crystal	system	functional	remark	result
amorphous In-Ga-Zn oxide (In:Ga:Zn = 2:1:1)	In atom (bonded to 5 O; 3.88 Å from the defect) at an O vacancy (charge +2; the missing O was bonded to 1 In, 1 Ga and 2 Zn; nearest metals Zn at 1.9 Å, In at 2.4 Å, Zn at 2.8 Å, Ga at 2.8 Å and Ga at 3.6 Å)	r2SCAN	such values missed their lab check, which had only other elements; a learned potential made the glass; includes a lasting rearrangement of the glass	quadrupole coupling C_Q of ¹¹⁵In -271 MHz; field-gradient asymmetry η 0.40
InGaZnO4 in the amorphous state	In atom (with a share of the trapped electrons; neighbours O at 2.20, 2.20, 2.21 and 2.29 Å; nearest metal Zn at 2.64 Å; 1.67 Å from the defect) at an O vacancy (charge 0; the missing O was bonded to 1 In, 1 Ga and 2 Zn; nearest metals In at 1.7 Å, Zn at 1.9 Å, Zn at 2.1 Å, Ga at 2.6 Å and In at 3.3 Å)	HSE06 on r2SCAN geometries	such values missed their lab check, which had only other elements; a learned potential made the glass	quadrupole coupling C_Q of ¹¹⁵In -169 MHz; field-gradient asymmetry η 0.49
In-Ga-O in the amorphous phase (In:Ga at. ratio 1:1)	In atom (bonded to 6 O; 3.05 Å from the defect) at interstitial H (charge -1; as a hydroxyl; nearest metals In at 2.4 Å, In at 2.5 Å, Ga at 2.8 Å, In at 2.9 Å and In at 3.0 Å)	LAK on r2SCAN geometries	such values missed their lab check, which had only other elements; a learned potential made the glass; it may ionize in a larger cell; metals trap two of the electrons, and in HSE06 such forms are almost never as stable as charge +1; includes a lasting rearrangement of the glass	quadrupole coupling C_Q of ¹¹⁵In -172 MHz
amorphous In-Ga-Zn oxide (In:Ga:Zn = 10:1:1)	In atom (bonded to 6 O; 2.84 Å from the defect) at interstitial H (charge -1; as a hydroxyl; nearest metals In at 2.6 Å, Ga at 2.7 Å, In at 2.7 Å, In at 2.7 Å and In at 2.8 Å)	r2SCAN	such values missed their lab check, which had only other elements; a learned potential made the glass; it may ionize in a larger cell; metals trap two of the electrons, and in HSE06 such forms are almost never as stable as charge +1	quadrupole coupling C_Q of ¹¹⁵In 228 MHz; field-gradient asymmetry η 0.74
amorphous In-Ga-Zn oxide (In:Ga:Zn = 5:1:3)	In atom (bonded to 6 O; 3.81 Å from the defect) at interstitial H (charge -1; as H on metal; nearest metals In at 2.0 Å, In at 2.0 Å, Zn at 2.4 Å, Zn at 2.8 Å and In at 3.6 Å)	HSE06 on r2SCAN geometries	such values missed their lab check, which had only other elements; a learned potential made the glass; usually not the lowest form at this charge	quadrupole coupling C_Q of ¹¹⁵In -140 MHz
amorphous In-Zn oxide (In:Zn = 1:1)	In atom (bonded to 6 O; 2.68 Å from the defect) at interstitial H (charge -1; as a hydroxyl; nearest metals Zn at 2.2 Å, Zn at 2.4 Å, In at 2.6 Å, In at 2.6 Å and In at 2.7 Å)	HSE06 on r2SCAN geometries	such values missed their lab check, which had only other elements; a learned potential made the glass; metals trap two of the electrons, and in HSE06 such forms are almost never as stable as charge +1; includes a lasting rearrangement of the glass	quadrupole coupling C_Q of ¹¹⁵In 231 MHz
amorphous mixed oxide of indium, gallium and zinc in the atomic proportions 1:3:2	In atom (bonded to 5 O at 2.09 to 2.19 Å), quenched sample no. 2, free of defects	r2SCAN with semicore states	such values missed their lab check, which had only other elements; a learned potential made the glass; the sign means little, as η is near 1	quadrupole coupling C_Q of ¹¹⁵In -109 MHz
amorphous In-Zn oxide (In:Zn = 1:5)	In atom (bonded to 5 O; 3.69 Å from the defect) at an O vacancy (charge +2; the missing O was bonded to 4 Zn; nearest metals Zn at 1.7 Å, Zn at 2.1 Å, Zn at 2.9 Å, Zn at 2.9 Å and Zn at 3.0 Å)	r2SCAN	such values missed their lab check, which had only other elements; a learned potential made the glass	quadrupole coupling C_Q of ¹¹⁵In 82 MHz; field-gradient asymmetry η 0.45